PBE+D3 gives Sb_Sn in berndtite (SnS2) [P-3m1] (1 in 9) a theoretical energy gap between occupied and unoccupied states of 0.000 eV. DFT-PBE gives neutral V_Si (site 1 of 2) in Ge2Si [Pmn2_1] (24-atom cell) a theoretical energy gap between occupied and unoccupied states of 0.000 eV. DFT-PBE predicts that Cd_In in GaInAsSb [R3m] (1 in 7) has a theoretical energy gap between occupied and unoccupied states of 0.000 eV. PBEsol+D3 gives Cl substituting for Se in InSe [Pnnm] (1 in 16) (remark: doubtful) a theoretical energy gap between occupied and unoccupied states of 0.000 eV.